Relaxed structures from a DFT study of chd adsorbed on Mo(110) precovered with 1.8 CH2CHCHCH2 per nm²

They can include metastable forms and reference structures, such as a clean host or a free molecule. Learned potentials proposed many of the starting structures, and made any amorphous part.

A slab (C14H20Mo64), relaxed in rev-vdW-DF2 with the first 32 atoms held:
98
Lattice="10.9074 0 0 -3.6358 10.2836 0 0 0 25" pbc="T T F"
Mo 0 0 6
Mo 2.727 0 6
Mo 5.454 0 6
Mo 8.181 0 6
Mo -0.909 2.571 6
Mo 1.818 2.571 6
Mo 4.545 2.571 6
Mo 7.272 2.571 6
Mo -1.818 5.142 6
Mo 0.909 5.142 6
Mo 3.636 5.142 6
Mo 6.363 5.142 6
Mo -2.727 7.713 6
Mo 0 7.713 6
Mo 2.727 7.713 6
Mo 5.454 7.713 6
Mo 0.909 1.285 8.226
Mo 3.636 1.285 8.226
Mo 6.363 1.285 8.226
Mo 9.089 1.285 8.226
Mo 0 3.856 8.226
Mo 2.727 3.856 8.226
Mo 5.454 3.856 8.226
Mo 8.181 3.856 8.226
Mo -0.909 6.427 8.226
Mo 1.818 6.427 8.226
Mo 4.545 6.427 8.226
Mo 7.272 6.427 8.226
Mo -1.818 8.998 8.226
Mo 0.909 8.998 8.226
Mo 3.636 8.998 8.226
Mo 6.363 8.998 8.226
Mo 9.975 2.562 10.45
Mo 2.748 7.728 10.431
Mo 5.467 7.689 10.439
Mo -0.902 10.278 10.44
Mo 1.796 10.268 10.431
Mo 10.895 0.017 10.483
Mo 1.825 2.562 10.461
Mo 4.539 2.575 10.5
Mo 7.293 2.569 10.472
Mo 0.926 5.122 10.464
Mo 3.635 5.142 10.463
Mo 6.37 5.141 10.454
Mo -1.819 5.165 10.456
Mo -2.729 7.722 10.494
Mo 0.015 7.713 10.484
Mo 4.55 10.263 10.507
Mo 0.932 1.286 12.527
Mo 0.021 3.841 12.549
Mo 3.654 8.993 12.546
Mo 3.619 1.313 12.619
Mo 5.447 3.84 12.647
Mo 8.182 3.883 12.593
Mo -0.892 6.432 12.629
Mo 4.612 6.403 12.582
Mo 0.858 8.982 12.605
Mo 6.35 1.278 12.693
Mo 7.274 6.434 12.663
Mo 1.827 6.463 12.687
Mo -1.81 8.969 12.654
Mo 9.033 1.368 12.801
Mo 2.688 3.897 12.771
Mo 6.411 9.046 12.809
C 5.854 7.325 14.527
C 5.009 1.215 14.575
C 6.064 2.24 14.594
C 8.56 2.678 14.615
C 1.318 3.849 14.592
H 7.793 6.188 14.644
C 0.858 6.334 14.597
C 1.416 7.694 14.588
H 0.192 3.782 14.665
H 8.243 3.772 14.675
H 5.017 6.582 14.685
C 5.348 8.694 14.739
H 3.986 1.649 14.751
C 7.434 1.762 14.793
H 5.803 3.306 14.846
C 1.8 5.218 14.764
H 0.627 8.469 14.769
C -3.202 9.31 14.787
H -0.222 6.172 14.858
C 6.303 9.764 14.877
H 4.287 8.846 15.002
H -2.491 10.132 14.984
H 5.164 0.33 15.207
H 1.734 3.074 15.246
H 2.3 7.877 15.218
H 9.664 0.439 15.322
H 9.408 2.575 15.304
C 7.121 6.891 15.258
H 2.66 5.388 15.422
H 7.556 0.907 15.471
H -1.864 7.811 15.651
C 7.976 8.086 15.678
H 6.868 6.234 16.111
H 7.738 8.355 16.725

A slab (C14H20Mo64), relaxed in rev-vdW-DF2 with the first 32 atoms held:
98
Lattice="10.9074 0 0 -3.6358 10.2836 0 0 0 25" pbc="T T F"
Mo 0 0 6
Mo 2.727 0 6
Mo 5.454 0 6
Mo 8.181 0 6
Mo -0.909 2.571 6
Mo 1.818 2.571 6
Mo 4.545 2.571 6
Mo 7.272 2.571 6
Mo -1.818 5.142 6
Mo 0.909 5.142 6
Mo 3.636 5.142 6
Mo 6.363 5.142 6
Mo -2.727 7.713 6
Mo 0 7.713 6
Mo 2.727 7.713 6
Mo 5.454 7.713 6
Mo 0.909 1.285 8.226
Mo 3.636 1.285 8.226
Mo 6.363 1.285 8.226
Mo 9.089 1.285 8.226
Mo 0 3.856 8.226
Mo 2.727 3.856 8.226
Mo 5.454 3.856 8.226
Mo 8.181 3.856 8.226
Mo -0.909 6.427 8.226
Mo 1.818 6.427 8.226
Mo 4.545 6.427 8.226
Mo 7.272 6.427 8.226
Mo -1.818 8.998 8.226
Mo 0.909 8.998 8.226
Mo 3.636 8.998 8.226
Mo 6.363 8.998 8.226
Mo -1.817 5.163 10.439
Mo 2.744 7.732 10.436
Mo 5.464 7.697 10.437
Mo -0.902 10.264 10.436
Mo 0.003 0.015 10.468
Mo 1.821 2.571 10.465
Mo 4.52 2.581 10.464
Mo 7.258 2.589 10.473
Mo 9.963 2.575 10.463
Mo 0.929 5.122 10.466
Mo 3.636 5.13 10.49
Mo 6.383 5.154 10.451
Mo 0.016 7.717 10.483
Mo 8.176 7.722 10.499
Mo 1.806 10.274 10.451
Mo 4.566 10.264 10.501
Mo 0.917 1.289 12.527
Mo 6.37 1.184 12.567
Mo 3.587 1.285 12.594
Mo 0.005 3.845 12.56
Mo -0.902 6.408 12.618
Mo 4.595 6.438 12.556
Mo 7.271 6.418 12.627
Mo 0.84 8.991 12.637
Mo 3.647 9.024 12.588
Mo 9.081 1.336 12.697
Mo 5.444 3.745 12.731
Mo 8.125 3.812 12.667
Mo 1.828 6.457 12.698
Mo -1.819 8.969 12.655
Mo 2.697 3.896 12.815
Mo 6.395 9.046 12.798
C 5.691 2.469 14.467
C 5.856 7.331 14.517
H 5.935 1.367 14.629
C 4.242 2.808 14.563
H 0.119 3.792 14.647
C 1.253 3.84 14.595
C 0.83 6.333 14.596
C 1.408 7.686 14.594
H 3.665 1.841 14.701
C 8.168 2.851 14.675
C 6.783 3.396 14.723
H 7.789 6.204 14.659
H 5.022 6.584 14.669
C 5.34 8.697 14.729
C 1.753 5.203 14.777
H -0.255 6.187 14.846
H 0.642 8.488 14.777
C -3.21 9.33 14.778
H 8.181 1.763 14.914
C 6.29 9.771 14.863
H 4.278 8.851 14.995
H -2.51 10.159 14.979
H 2.29 7.851 15.228
H 9.642 0.452 15.295
H 1.625 3.065 15.277
H 8.882 3.379 15.321
C 7.122 6.909 15.262
H 3.944 3.445 15.412
H 6.6 4.244 15.391
H 2.601 5.363 15.457
H -1.863 7.838 15.635
C 7.977 8.11 15.669
H 6.859 6.281 16.133
H 7.748 8.383 16.718

A slab (C14H20Mo64), relaxed in rev-vdW-DF2 with the first 32 atoms held:
98
Lattice="10.9074 0 0 -3.6358 10.2836 0 0 0 25" pbc="T T F"
Mo 0 0 6
Mo 2.727 0 6
Mo 5.454 0 6
Mo 8.181 0 6
Mo -0.909 2.571 6
Mo 1.818 2.571 6
Mo 4.545 2.571 6
Mo 7.272 2.571 6
Mo -1.818 5.142 6
Mo 0.909 5.142 6
Mo 3.636 5.142 6
Mo 6.363 5.142 6
Mo -2.727 7.713 6
Mo 0 7.713 6
Mo 2.727 7.713 6
Mo 5.454 7.713 6
Mo 0.909 1.285 8.226
Mo 3.636 1.285 8.226
Mo 6.363 1.285 8.226
Mo 9.089 1.285 8.226
Mo 0 3.856 8.226
Mo 2.727 3.856 8.226
Mo 5.454 3.856 8.226
Mo 8.181 3.856 8.226
Mo -0.909 6.427 8.226
Mo 1.818 6.427 8.226
Mo 4.545 6.427 8.226
Mo 7.272 6.427 8.226
Mo -1.818 8.998 8.226
Mo 0.909 8.998 8.226
Mo 3.636 8.998 8.226
Mo 6.363 8.998 8.226
Mo 1.827 2.591 10.444
Mo 6.389 5.133 10.436
Mo 2.734 7.739 10.423
Mo 5.471 7.681 10.438
Mo 5.458 0.003 10.451
Mo 4.525 2.57 10.478
Mo 7.263 2.569 10.465
Mo 9.98 2.575 10.453
Mo 0.916 5.125 10.47
Mo 9.072 5.149 10.486
Mo 3.644 5.154 10.47
Mo -2.723 7.71 10.473
Mo -0.005 7.718 10.505
Mo -3.601 10.271 10.457
Mo -0.892 10.277 10.457
Mo 4.56 10.265 10.482
Mo 0.945 1.282 12.527
Mo 4.582 6.409 12.538
Mo 3.663 1.268 12.568
Mo 6.376 1.279 12.636
Mo 9.118 1.25 12.603
Mo -0.004 3.844 12.588
Mo 0.887 9.012 12.633
Mo 3.666 9.035 12.596
Mo 8.182 3.789 12.693
Mo 2.656 3.866 12.745
Mo 5.442 3.856 12.666
Mo -0.917 6.431 12.664
Mo 1.833 6.449 12.674
Mo 6.361 8.977 12.695
Mo 7.303 6.351 12.757
Mo -1.842 9.029 12.778
H 8.847 3.544 14.517
C 1.383 0.13 14.567
H 1.067 1.213 14.635
C 6.569 3.133 14.591
C 1.347 3.874 14.603
C 5.68 5.44 14.598
C 0.892 6.367 14.606
C 1.478 7.717 14.573
C 5.069 9.013 14.591
C 6.158 10.002 14.572
H 0.22 3.779 14.7
H 9.574 0.796 14.811
H 6.357 2.065 14.849
C 5.407 4.014 14.805
C 1.819 5.246 14.771
H 4.817 6.1 14.845
H 0.717 8.52 14.773
H 4.074 9.5 14.754
C 7.529 9.502 14.751
C 7.029 5.955 14.926
H -0.189 6.236 14.878
H 2.255 0.003 15.22
C 7.896 3.601 15.194
H 2.377 7.881 15.18
H 5.195 8.142 15.247
H 1.786 3.114 15.263
H 4.542 3.679 15.384
H 2.692 5.417 15.414
H 6.998 6.962 15.361
H 7.665 8.663 15.442
C 7.828 5.003 15.797
H 8.223 2.858 15.945
H 8.849 5.386 15.963
H 7.348 4.92 16.795

A slab (C14H20Mo64), relaxed in rev-vdW-DF2 with the first 32 atoms held:
98
Lattice="10.9074 0 0 -3.6358 10.2836 0 0 0 25" pbc="T T F"
Mo 0 0 6
Mo 2.727 0 6
Mo 5.454 0 6
Mo 8.181 0 6
Mo -0.909 2.571 6
Mo 1.818 2.571 6
Mo 4.545 2.571 6
Mo 7.272 2.571 6
Mo -1.818 5.142 6
Mo 0.909 5.142 6
Mo 3.636 5.142 6
Mo 6.363 5.142 6
Mo -2.727 7.713 6
Mo 0 7.713 6
Mo 2.727 7.713 6
Mo 5.454 7.713 6
Mo 0.909 1.285 8.226
Mo 3.636 1.285 8.226
Mo 6.363 1.285 8.226
Mo 9.089 1.285 8.226
Mo 0 3.856 8.226
Mo 2.727 3.856 8.226
Mo 5.454 3.856 8.226
Mo 8.181 3.856 8.226
Mo -0.909 6.427 8.226
Mo 1.818 6.427 8.226
Mo 4.545 6.427 8.226
Mo 7.272 6.427 8.226
Mo -1.818 8.998 8.226
Mo 0.909 8.998 8.226
Mo 3.636 8.998 8.226
Mo 6.363 8.998 8.226
Mo 5.455 0.02 10.448
Mo 1.835 2.593 10.429
Mo 4.566 2.558 10.435
Mo 6.379 5.137 10.45
Mo -2.718 7.716 10.435
Mo 2.739 0.012 10.492
Mo 8.168 0.003 10.464
Mo 10.884 0.007 10.457
Mo -0.908 2.585 10.463
Mo 7.282 2.562 10.486
Mo 3.639 5.141 10.478
Mo 0.884 5.152 10.451
Mo 9.059 5.151 10.487
Mo 0.001 7.711 10.483
Mo 2.709 7.746 10.466
Mo 5.463 7.683 10.463
Mo 2.753 3.839 12.548
Mo 3.621 1.258 12.63
Mo 6.338 1.267 12.615
Mo 0.015 3.925 12.593
Mo 4.532 6.449 12.599
Mo -0.979 6.512 12.631
Mo -1.876 9.01 12.626
Mo 3.575 8.997 12.569
Mo 6.351 8.953 12.573
Mo 9.141 1.21 12.73
Mo 0.915 1.29 12.686
Mo 8.196 3.803 12.694
Mo 5.453 3.86 12.674
Mo 1.827 6.396 12.69
Mo 7.257 6.419 12.759
Mo 0.876 8.975 12.774
C 1.483 4.781 14.37
H 8.913 3.759 14.51
C 0.505 7.093 14.534
C 1.097 0.305 14.594
C 2.204 1.277 14.6
C 6.639 3.273 14.64
H 0.466 4.302 14.614
C 5.728 5.584 14.597
H -0.539 6.629 14.64
C 5.862 10.224 14.571
C -0.267 0.84 14.742
H 6.135 9.126 14.672
H 3.201 0.807 14.797
H 2.275 4.149 14.83
C 5.475 4.151 14.809
C 1.582 6.173 14.84
H 4.854 6.245 14.834
H 6.439 2.219 14.928
C 7.061 6.116 14.946
C 0.56 8.517 14.924
H -2.361 9.521 14.877
H 8.622 0.098 15.213
H 2.065 2.162 15.233
C 7.969 3.77 15.204
H -0.381 1.71 15.402
H 4.614 3.824 15.396
H 7.034 7.137 15.353
H -0.35 8.892 15.409
H 2.366 6.463 15.546
H 1.453 8.787 15.509
C 7.88 5.172 15.808
H 8.328 3.038 15.951
H 8.895 5.573 15.969
H 7.406 5.078 16.808

A slab (C14H20Mo64), relaxed in rev-vdW-DF2 with the first 32 atoms held:
98
Lattice="10.9074 0 0 -3.6358 10.2836 0 0 0 25" pbc="T T F"
Mo 0 0 6
Mo 2.727 0 6
Mo 5.454 0 6
Mo 8.181 0 6
Mo -0.909 2.571 6
Mo 1.818 2.571 6
Mo 4.545 2.571 6
Mo 7.272 2.571 6
Mo -1.818 5.142 6
Mo 0.909 5.142 6
Mo 3.636 5.142 6
Mo 6.363 5.142 6
Mo -2.727 7.713 6
Mo 0 7.713 6
Mo 2.727 7.713 6
Mo 5.454 7.713 6
Mo 0.909 1.285 8.226
Mo 3.636 1.285 8.226
Mo 6.363 1.285 8.226
Mo 9.089 1.285 8.226
Mo 0 3.856 8.226
Mo 2.727 3.856 8.226
Mo 5.454 3.856 8.226
Mo 8.181 3.856 8.226
Mo -0.909 6.427 8.226
Mo 1.818 6.427 8.226
Mo 4.545 6.427 8.226
Mo 7.272 6.427 8.226
Mo -1.818 8.998 8.226
Mo 0.909 8.998 8.226
Mo 3.636 8.998 8.226
Mo 6.363 8.998 8.226
Mo 1.823 2.578 10.432
Mo 7.271 2.552 10.443
Mo 5.454 7.682 10.44
Mo 5.438 0.002 10.468
Mo -0.915 2.585 10.468
Mo 4.527 2.57 10.452
Mo -1.802 5.149 10.457
Mo 0.92 5.148 10.485
Mo 3.652 5.144 10.452
Mo 6.419 5.136 10.461
Mo -0.017 7.742 10.474
Mo 2.712 7.709 10.467
Mo 8.167 7.706 10.488
Mo -3.62 10.28 10.464
Mo -0.937 10.262 10.452
Mo 4.545 10.27 10.485
Mo 5.531 3.835 12.537
Mo 0.933 1.347 12.57
Mo 3.714 1.32 12.614
Mo 9.036 1.257 12.624
Mo -0.006 3.808 12.635
Mo 1.798 6.446 12.616
Mo 4.534 6.384 12.579
Mo 0.926 8.984 12.605
Mo 3.591 9.026 12.636
Mo 6.353 1.234 12.689
Mo 8.216 3.798 12.747
Mo 2.743 3.898 12.707
Mo -0.929 6.434 12.666
Mo 7.295 6.382 12.689
Mo 6.336 8.986 12.691
Mo -1.825 9.1 12.737
C 4.296 3.263 14.416
C 3.105 5.435 14.439
H 5.243 3.935 14.486
C 1.313 0.131 14.574
C 4.636 1.826 14.605
C -1.201 4.268 14.64
H 4.118 5.941 14.618
H 6.656 6.213 14.565
C 5.012 8.992 14.578
C 6.061 10.023 14.562
H 1.067 1.241 14.653
H 9.431 0.816 14.771
C -0.882 5.686 14.813
C -1.981 6.627 14.791
H 3.985 9.416 14.756
C 7.424 9.556 14.776
H 5.718 1.703 14.879
H -0.362 3.555 14.852
C 3.139 4.012 14.854
C 8.357 3.81 14.98
H 2.341 6.037 14.973
H -1.702 7.619 15.164
H 5.18 8.117 15.22
H -1.459 10.245 15.229
H 4.052 1.257 15.349
H 8.299 2.764 15.309
H 0.043 5.962 15.325
C 7.558 6.175 15.291
H 7.534 8.707 15.454
H 2.432 3.618 15.589
C 7.582 4.762 15.866
H 6.553 4.401 16.032
H 7.2 6.891 16.053
H 8.065 4.813 16.865

A slab (C8H12Mo64), relaxed in rev-vdW-DF2 with the first 32 atoms held:
84
Lattice="10.9074 0 0 -3.6358 10.2836 0 0 0 25" pbc="T T F"
Mo 0 0 6
Mo 2.727 0 6
Mo 5.454 0 6
Mo 8.181 0 6
Mo -0.909 2.571 6
Mo 1.818 2.571 6
Mo 4.545 2.571 6
Mo 7.272 2.571 6
Mo -1.818 5.142 6
Mo 0.909 5.142 6
Mo 3.636 5.142 6
Mo 6.363 5.142 6
Mo -2.727 7.713 6
Mo 0 7.713 6
Mo 2.727 7.713 6
Mo 5.454 7.713 6
Mo 0.909 1.285 8.226
Mo 3.636 1.285 8.226
Mo 6.363 1.285 8.226
Mo 9.089 1.285 8.226
Mo 0 3.856 8.226
Mo 2.727 3.856 8.226
Mo 5.454 3.856 8.226
Mo 8.181 3.856 8.226
Mo -0.909 6.427 8.226
Mo 1.818 6.427 8.226
Mo 4.545 6.427 8.226
Mo 7.272 6.427 8.226
Mo -1.818 8.998 8.226
Mo 0.909 8.998 8.226
Mo 3.636 8.998 8.226
Mo 6.363 8.998 8.226
Mo 5.453 0.02 10.434
Mo 1.832 2.597 10.433
Mo 4.567 2.567 10.445
Mo 2.735 0.012 10.488
Mo 8.173 0.007 10.472
Mo 10.88 0.007 10.458
Mo -0.902 2.57 10.463
Mo 7.3 2.56 10.492
Mo 0.886 5.146 10.453
Mo 6.368 5.133 10.463
Mo 9.081 5.138 10.462
Mo 3.632 5.153 10.477
Mo -0.001 7.711 10.476
Mo 2.708 7.746 10.467
Mo 5.443 7.689 10.457
Mo 8.18 7.702 10.451
Mo 3.642 1.251 12.638
Mo 6.334 1.28 12.601
Mo 2.782 3.847 12.565
Mo -0.013 3.933 12.61
Mo 5.456 3.855 12.612
Mo 8.189 3.857 12.616
Mo 4.575 6.402 12.598
Mo 7.26 6.407 12.624
Mo -0.99 6.518 12.639
Mo -1.874 9.008 12.625
Mo 3.557 9 12.565
Mo 6.33 8.955 12.575
Mo 0.913 1.298 12.677
Mo 1.822 6.399 12.677
Mo 9.118 1.246 12.759
Mo 0.873 8.974 12.771
C 1.482 4.782 14.349
C 0.518 7.094 14.546
C 1.101 0.296 14.573
C 2.2 1.276 14.589
H 0.471 4.304 14.621
C 5.87 10.197 14.569
C -0.266 0.819 14.736
H -0.524 6.632 14.661
H 6.152 9.1 14.672
H 3.199 0.811 14.788
H 2.294 4.153 14.787
C 1.597 6.17 14.826
C 0.588 8.518 14.925
H -2.352 9.512 14.853
H 8.631 0.073 15.211
H 2.057 2.154 15.23
H -0.388 1.691 15.391
H -0.314 8.904 15.414
H 2.402 6.453 15.51
H 1.489 8.788 15.496
